We ran r2SCAN on an O atom (bonded to 3 Ga; 2.33 Å from the defect) at an O vacancy holding one H (charge -1; as H on metal; the missing O was bonded to 2 Ga; nearest metals Ga at 1.4 Å, Ga at 1.7 Å, Ga at 2.6 Å, In at 2.9 Å and In at 3.5 Å) in amorphous In-Ga oxide (In:Ga = 1:2) (remark: not checked against measurements; a learned potential made the glass; metals trap two of the electrons, and in HSE06 such forms are almost never as stable as charge +1; without the cell's charged background, about 0.2 eV higher per unit of positive charge; with the core hole its sign may differ) and found that its initial-state O 1s binding-energy shift (relative to its element's mean in the defect-free film) is -0.20 eV and its initial-state O 1s binding-energy shift (relative to the same atom without the defect) is -0.01 eV.

We ran r2SCAN+rVV10//rev-vdW-DF2 on the reaction Co(iPr-dad)2(g) + 2 SiH4(g) → CoSi2(s) + 6 C2H4(g) + 4 HCN(g) + 6 H2(g) (iPr-dad: 1,4-diisopropyl-1,4-diazabutadiene) (remark: this method missed its lab check, putting depositions too far uphill) and found that its electronic reaction energy is 10.56 eV, its reaction free energy with each gas at 1 bar (200 °C) is -0.06 eV, its reaction free energy with each gas at 1 bar (300 °C) is -1.98 eV and its reaction free energy with each gas at 1 bar (400 °C) is -3.91 eV.